DFT results

We ran DFT-PBEsol on HgMg2Zn2SeTe4 (Cm) (-1% biaxial strain in the (010) plane) and found that its mean electron effective mass is 0.07 m_e. When CaLaScCu6 (P6/mmm) (on the lattice of CaLaGdCu6) is calculated with DFT-HSE06, the computed band gap is 0.00 eV. When Rb2PdH6 (Fm-3m, cubic) (+1% biaxial strain in the (001) plane) is calculated with vdW-DF-C09 (remark: doubtful), the mean electron effective mass is 0.87 m_e. When Ag2HfSO6 (Fm-3m, cubic) is calculated with DFT-HSE06, the volume is 10.4 Å³/atom. When C5H13N3O3 (P-1, triclinic) (-1% biaxial strain in the (001) plane) is calculated with rVV10 (remark: doubtful: the cell isn't fully relaxed), the hole mass (harmonic mean over directions) is 7.947 m_e, the energy relative to the unstrained cell is 0.282 meV/atom and the mean in-plane stress, positive in tension is -0.467 GPa. We ran SCAN on Cu3Ag (Pm-3m, cubic) (on the lattice of Pt3Ag) and found that its density of states within about 0.2 eV of the Fermi level is 0.356 states/eV per atom and its mean Fermi velocity is 9.436 10⁵ m/s. When Ga7AsSb6 (I-4m2) is calculated with DFT-r2SCAN, the formation energy is -0.25 eV/atom. When V3MoC4 (I4/mmm, tetragonal) is calculated with RPA@r2SCAN, the formation energy is -0.34 eV/atom.